{"compound": "tetragonal Zr2SnPbO6", "space_group": "P4/mmm", "method": "MACE-MPA-0 (machine-learned potential)", "remark": "without LO-TO splitting", "highest zone-center phonon frequency [cm-1]": 736}
{"compound": "Al5P2As3", "space_group": "R3m", "method": "GFN1-xTB (tight binding)", "remark": "without LO-TO splitting", "highest zone-center phonon frequency [cm-1]": 429}
{"compound": "hexagonal In6HgAg", "space_group": "P-6m2", "method": "PET-MAD-S 1.6 (machine-learned potential)", "remark": "doubtful: it relaxed to a cell whose proportions differ from the given one's by over 8%; without LO-TO splitting", "highest zone-center phonon frequency [cm-1]": 135}
{"compound": "orthorhombic TiBaTe2H2", "space_group": "Pmm2", "system": "(100)-plane biaxial strain: +1.5%", "method": "SevenNet-0 (machine-learned potential)", "remark": "without LO-TO splitting", "highest zone-center phonon frequency [cm-1]": 1788}
{"compound": "rhombohedral ordered RuSn0.75Si0.25", "space_group": "R3", "method": "PET-MAD-S 1.6 (machine-learned potential)", "remark": "without LO-TO splitting", "highest zone-center phonon frequency [cm-1]": 349}
{"compound": "Al2PAs", "space_group": "P-4m2", "system": "+2% uniaxial strain along [110], other dimensions held", "method": "DFT (PBEsol)", "remark": "without LO-TO splitting", "highest zone-center phonon frequency [cm-1]": 427}
{"compound": "CLYC (caesium lithium yttrium chloride)", "system": "ε_[001] = -2.4%, uniaxial", "method": "DFT (PBE)", "remark": "without LO-TO splitting", "highest zone-center phonon frequency [cm-1]": 269}
{"compound": "tetragonal ScNaO2", "space_group": "I41/amd", "system": "pressurized to 6 GPa", "method": "DFT (PBEsol)", "remark": "without LO-TO splitting", "highest zone-center phonon frequency [cm-1]": 510}
{"compound": "rhombohedral copper chromium disulfide", "space_group": "R3m", "system": "(0001)-plane biaxial strain: +1%", "method": "PET-OMat-S (machine-learned potential)", "remark": "without LO-TO splitting", "highest zone-center phonon frequency [cm-1]": 391}
{"compound": "CuSbPBr", "space_group": "P3m1", "method": "PBE+D3(BJ)", "remark": "without LO-TO splitting", "highest zone-center phonon frequency [cm-1]": 301}
{"compound": "tetragonal Nb2W2C3", "space_group": "I4/mmm", "method": "PET-OMat-S (machine-learned potential)", "remark": "without LO-TO splitting", "highest zone-center phonon frequency [cm-1]": 698}
{"compound": "hexagonal close-packed elemental lithium", "system": "ε_[11-20] = +1%, uniaxial", "method": "MEAM (force field)", "remark": "without LO-TO splitting", "highest zone-center phonon frequency [cm-1]": 252}
{"compound": "orthorhombic ordered GaP0.75As0.25", "space_group": "Amm2", "method": "DFT (PBEsol)", "remark": "without LO-TO splitting", "highest zone-center phonon frequency [cm-1]": 356}
{"compound": "trigonal ZnCdSSe", "space_group": "P3m1", "system": "pressurized to 4 GPa", "method": "DFT-LDA", "remark": "without LO-TO splitting", "highest zone-center phonon frequency [cm-1]": 307}
{"compound": "WS2", "system": "sheet, +0.8% biaxial strain in its plane", "method": "DFT (r2SCAN)", "remark": "without LO-TO splitting", "highest zone-center phonon frequency [cm-1]": 433}
{"compound": "rhombohedral Co2RhPt", "space_group": "R-3m", "method": "MACE-MPA-0 (machine-learned potential)", "remark": "without LO-TO splitting", "highest zone-center phonon frequency [cm-1]": 228}